two-atom system of uncharged Ni and As in free space, lowest electronic state found, spin-unrestricted by scalar-relativistic r2SCAN -> expectation value of the S² operator with the atoms 0.6 Å apart 0.76, expectation value of the S² operator with the atoms 0.7 Å apart 0.76, expectation value of the S² operator with the atoms 0.8 Å apart 0.76, expectation value of the S² operator with the atoms 0.9 Å apart 0.88, expectation value of the S² operator with the atoms 1 Å apart 3.75, expectation value of the S² operator with the atoms 1.1 Å apart 3.76
interstitial H in amorphous InGaZnO4, charge -1, with H bonded to Ga at 1.60 Å, Zn at 1.82 Å, and 2.50 Å from the nearest O by r²SCAN (remark: a learned potential made the glass; this method's wavenumbers just missed their lab check) -> maximum harmonic vibrational wavenumber of H 1683 cm-1, Bader charge of H -0.41 e
TiN(111) with 1 ML NH on the next N sites and adsorbed NH3, coverage 1.08 per nm², intact by RPA@PBEsol//r2SCAN+rVV10 (remark: not checked against measurements; an idealized termination) -> E_ad (negative values indicate attraction to the surface) -0.16 eV
gaseous MoCpH2⁻, quintet, anion of: (cyclopentadienyl)dihydridomolybdenum by ωB97X-D3(BJ) -> charge on the Mo atom from Hirshfeld population analysis (HPA) 0.04 e, Hirshfeld partial charge on the cyclopentadienyl (Cp) ligand -0.50 e, Hirshfeld charge of each terminal hydrogen attached directly to the central molybdenum -0.27 e, Hirshfeld spin population on the Mo atom 3.54, Hirshfeld α − β electron population of the cyclopentadienyl ligand 0.35, Hirshfeld spin density on each terminal H of the central Mo atom 0.05
N at the Σ5(001) twist GB in fcc Cu, interstitial, 1.56 solute atoms per nm² by r²SCAN -> nearest-neighbor N-Cu distance (shortest) 1.98 Å, Q_Bader of solute N -1.21 e, extra boundary-normal displacement of the grains compared with the clean boundary (positive = expansion) 0.08 Å
HfO2, polar orthorhombic phase (Pca21), (111) film at -3% biaxial strain, single domain, axis 1 the long one and 3 along the polarization as counted from fluorite by r2SCAN+rVV10 -> e33 (clamped-ion) 0.63 C m⁻², ionic contribution to the piezoelectric coefficient e33 -2.70 C m⁻², clamped-ion elastic stiffness C33 490 GPa
SiF4 adsorbed on Mo(321) by rev-vdW-DF2 -> ZPE change on adsorption 0.01 eV, q_Bader(ads) -0.12 e, ΔΦ (after minus before adsorption) at one adsorbate per 1.11 nm² -0.20 eV, highest harmonic wavenumber of the adsorbate 988 cm-1
amorphous oxide with a metal composition of In:Ga:Zn = 2:1:2, In atom (with a share of the trapped electrons; neighbours O at 2.15, 2.18, 2.19, 2.24 and 2.41 Å; nearest metal Ga at 2.73 Å; 1.94 Å from the defect) at an O vacancy (charge 0; the missing O was bonded to 1 In and 2 Ga; nearest metals Ga at 1.2 Å, In at 1.9 Å, Ga at 2.1 Å, Ga at 3.3 Å and Zn at 3.4 Å) by r2SCAN ΔSCF (remark: not checked against measurements; a learned potential made the glass; it may ionize in a larger cell) -> In 3d BE shift vs. mean In BE of the defect-free film -0.57 eV
gaseous Ga(OSiH3)⁺, doublet, cation of: (siloxo)gallium by ωB97X-D3(BJ) -> charge on the Ga atom from Hirshfeld population analysis (HPA) 0.98 e, Hirshfeld charge on the siloxo ligand 0.02 e, Hirshfeld spin population on the Ga atom 0.74, Hirshfeld spin population on the siloxo ligand 0.26
amorphous Al2O3 surface bearing 7.2 OH groups per nm², reaction MoCl5 → MoCl4* + Cl* at a full inhibitor layer of hexafluoroacetylacetone (enol) (bound by Hhfac + OH* → C5HO2F6* + H2O; 2.7 per nm²), 1.11 nm² cell by r2SCAN+rVV10 (remark: an unconfirmed saddle; one patch of a glass that a learned potential made; the slab has a lower form) -> reacting Mo-O distance at the transition state 2.06 Å, reacting Cl-Al distance at the transition state 2.26 Å, reacting Mo-Cl distance at the transition state 2.53 Å, reacting O-Al distance at the transition state 2.35 Å
Au monomer on Ta(110) by transition-state theory on PBEsol with r2SCAN+rVV10's prefactor (remark: the same calculation in r2SCAN+rVV10 missed its lab check on barriers) -> jump rate per path along the easiest diffusion direction at 25 °C 68000 s⁻¹, jump rate per path along the easiest diffusion direction at 100 °C 1.8e+06 s⁻¹, jump rate per path along the easiest diffusion direction at 250 °C 7.4e+07 s⁻¹, jump rate per path along the easiest diffusion direction at 400 °C 5.8e+08 s⁻¹
Zr (P6_3/mmc, no. 194), vacancy-mediated Zr self-diffusion, self-diffusion by r²SCAN -> Q with thermal equilibrium vacancies 2.96 eV
free-standing (001) slab of polar orthorhombic (Pca21) ZrO2 with 8 cation layers, polar axis c, with 2 × (O replaced by 2 F) on each face per 27 Å² cell, faces named by its polarization as cut by HSE06 on r2SCAN+rVV10 geometries (remark: not checked against measurements; the film left that phase as it relaxed, and what it became depends on the search; rough, as the bare film leaves this phase) -> reaction energy relative to the bare film per O replaced by 2 F, consuming HF and releasing H2O (negative if favorable) -2.433 eV
H-saturated Si(100)-(2×1) dimer surface, one H per dimer atom, reaction Si-H* + ZrCl4 → Si-ZrCl3* + HCl (ligand exchange on a hydrogen-ended surface), 1.18 nm² cell by rev-vdW-DF2//r2SCAN+rVV10 (remark: not checked against measurements) -> precursor-state adsorption energy before reaction (negative = bound) -0.44 eV, E_rxn (separated products vs. separated reactants) 1.32 eV, reaction energy ΔE, separated reactants → adsorbed products (before desorption) 0.97 eV, E_des of the gaseous product 0.36 eV
reaction Si2H6* + F* → SiH3SiH2* + HF* on Ir(111) precovered with 11.6 F per nm², 1.03 nm² cell by harmonic transition-state theory on optB88-vdW//rev-vdW-DF2 (remark: the same calculation in rev-vdW-DF2 missed its lab check on clean surfaces' barriers; a pose with a barely broken bond is lower; an adsorbate has partly split; an adsorbed state may be short-lived; it may split as it lands; only an estimate, as no saddle converged; may be too fast, as any rise to the separated fragments isn't counted) -> base-10 logarithm of the per-site forward rate constant in s⁻¹ at 200 °C and unit coverages 8.4, base-10 logarithm of the per-site forward rate constant in s⁻¹ at 300 °C and unit coverages 9.2, base-10 logarithm of the per-site forward rate constant in s⁻¹ at 400 °C and unit coverages 9.7
cubic SiC (3C, F-43m) with 6.25% of the silicon atoms replaced by antimony (3.0×10²¹ cm⁻³), periodic array of neutral dopants, at the undoped r2SCAN lattice, no spin-orbit coupling by LAK on r2SCAN geometries (remark: the same calculation in HSE06 missed its lab check) -> Fermi level with the valence band maximum set to zero 2.940 eV, optical effective mass of the conduction electrons 0.418 m_e, unscreened free-carrier plasma energy 3.16 eV
amorphous SiO2 surface bearing 4.1 OH groups per nm², reaction [C5H9O2]* + HfCl4 → Cl* + [C5H9O2]HfCl3 at a full inhibitor layer of pivalic acid (bound by tBuCOOH + OH* → C5H9O2* + H2O; 2.8 per nm²), less one molecule per cell,, 1.45 nm² cell, gas at 10 Pa by transition-state theory on ωB97M-V//r2SCAN+rVV10 (remark: not checked against measurements; one patch of a glass that a learned potential made; the slab has a lower form; with estimated vibrations) -> log10(r_net / s⁻¹) per site at 150 °C, competing reactions neglected -5.0, log10(r_net / s⁻¹) per site at 250 °C, competing reactions neglected -2.6, log10(r_net / s⁻¹) per site at 350 °C, competing reactions neglected -2.2
gaseous FeCl3, name: iron trichloride by CCSD(T)//ωB97X-D3(BJ) (remark: not checked against measurements) -> IE_v 11.56 eV, vertical first electron affinity 3.83 eV, adiabatic electron affinity E_ea 4.02 eV, vertical detachment energy of the anion 4.34 eV
molybdenite (MoS2) (P6_3/mmc, no. 194), C_S-V_S pair, 2H polytype, at the measured lattice, charge 0, atom: C with 3 Mo at 1.96 Å, part of the defect by r2SCAN ΔSCF (remark: such values missed their lab check) -> C 1s XPS chemical shift vs. C on the S site (q = -2) 1.76 eV, initial-state component of the C 1s XPS chemical shift, referenced to carbon substituting for sulfur in the -2 charge state 1.42 eV, core-hole screening contribution to the C 1s binding-energy shift with respect to substitutional C_S with charge -2 0.34 eV
WC-type TaN, V_Ta-mediated Ge_Ta diffusion, path: the lowest for long-range travel within one plane by GGA-PBEsol (remark: not checked against measurements) -> diffusion barrier 2.95 eV
two-atom system of uncharged N and K in free space, lowest electronic state found, relative to the separate atoms by scalar-relativistic MP2 (remark: not checked against measurements) -> V(r = 1.4 Å) 4.593 eV, V(r = 1.5 Å) 3.402 eV, V(r = 1.6 Å) 2.589 eV, V(r = 1.8 Å) 1.010 eV, V(r = 2 Å) -0.169 eV, V(r = 2.2 Å) -0.610 eV
amorphous In-Zn mixed oxide with a molar In-to-Zn ratio of 1:5, O atom (bonded to 1 In and 3 Zn; 3.03 Å from the defect) at interstitial H (charge -1; as a hydroxyl; nearest metals In at 2.3 Å, Zn at 2.4 Å, Zn at 2.5 Å, Zn at 2.5 Å and Zn at 2.6 Å) by r²SCAN (remark: not checked against measurements; a learned potential made the glass; metals trap two of the electrons, and in HSE06 such forms are almost never as stable as charge +1; without the cell's charged background, about 0.2 eV higher per unit of positive charge; with the core hole its sign may differ) -> initial-state O 1s core-level binding energy shift relative to the O average in the defect-free film 0.40 eV, initial-state contribution to the O 1s binding energy shift, referenced to the same atom with no defect present 0.15 eV
polar orthorhombic (Pca21) HfO2 with Ce on 6.25% of the cation sites, (001) film at -3% biaxial strain, one quasi-random Hf30Ce2O64 cell, uniform polarization reversal with the polar and spacer layers swapping roles by DFT-LDA (remark: not checked against measurements) -> ferroelectric switching barrier 60.7 meV per formula unit, ΔE(reversed − initial), same dopant site occupancy 0.0 meV per formula unit, P_sp (half the switching charge along c) 61.4 μC/cm²
AlSb (F-43m), Mg on Al's site by r2SCAN+rVV10 with HSE06 band edges (remark: this method missed its lab check) -> highest thermodynamically stable charge state 0.00 e, lowest thermodynamically stable charge state -1 e